First-principles data

## ScInAl2N4 (space group P3m1), neutral Li interstitial, 32-atom cell, from the pure elements
LDA results
remark: doubtful: it includes the strain energy of another functional's geometry
ΔEf: 0.9 eV

## Ga4GeSb2Te (space group I-42m), (100) surface, 6.0 Å film
HSE06 results
γ_surf: 0.6 J/m2